Calculated properties

compound	symmetry	system	theory	remark	result
K2NaAlP2	Ibam	(010) surface, ending in K over P, from the bulk band edges	r2SCAN+rVV10	-	valence band maximum below the vacuum level 2.00 eV
(100)-oriented half-Heusler RhSbTi surface	-	terminated by Rh over TiSb, from the bulk band edges	DFT-HSE06	-	valence band maximum below the vacuum level 4.59 eV
Mg3SeS2	Immm	N on Se's site, in the growth that favours it most	r2SCAN with HSE06 band edges	further charges may be stable	defect formation energy E^f for a mid-gap Fermi level 1.26 eV
C4H6CuN8	P2_1/c	-	r2SCAN+rVV10	-	M_tot (monolayer) 1 μB per formula unit; monolayer thickness between outermost atomic centers 4.93 angstrom; interlayer distance in the bulk crystal 6.29 angstrom; d_min (interlayer, atom to atom) 2.18 angstrom
(001)-oriented Au2CaGa4Y surface	Amm2	terminated by Au over 2 Ga and Ca	DFT-r2SCAN	-	WF 4.26 eV
(10-11)-oriented Ag6F12Si surface	R-3	terminated by F over Ag, F and Ag	DFT-r2SCAN	-	WF 6.24 eV
(10-1)-oriented SbSc3Se2 surface	C2/c	terminated by SbSc3Se2 over SbSc3Se2	DFT-r2SCAN	-	Sc surface-atom displacement along the outward normal, referenced to the slab center -0.24 angstrom; Se surface-atom displacement along the outward normal, referenced to the slab center 0.07 angstrom; Sb surface-atom displacement along the outward normal, referenced to the slab center 0.41 angstrom
Ag2Ga2TeSe3	C2	Se vacancy, site 4c at 0.25 0.23 0.29, in the growth that favours it most	r2SCAN+rVV10 with HSE06 band edges	-	defect formation energy of the +2 charge state for E_F at the valence band edge 1.16 eV; defect formation energy of the +1 charge state for E_F at the valence band edge 2.15 eV; defect formation energy of the 0 charge state for E_F at the valence band edge 1.55 eV; defect formation energy of the -1 charge state for E_F at the valence band edge 2.60 eV; defect formation energy of the -2 charge state for E_F at the valence band edge 4.00 eV